Simulation summary

compound	system	method	remark	core-level Sn 3d5/2 binding-energy shift (relative to Sn bonded to 4 N in gaseous Sn(NMe2)4, after adding the adsorbate-free surface's work function) [eV]
clean C54 TiSi₂(001) surface	Sn atom (bonded to 2 N, and to 2 Si of the surface) of intact adsorbed Sn(NMe2)4, coverage 0.64 per nm²	RPBE ΔSCF on r²SCAN+rVV10 geometries	not checked against measurements; the thin slab distorts; the surface is metastable, as it has a lower form; partly dissociated, with a bond stretched by over 18%; at best metastable, as a reacted form is lower	-1.97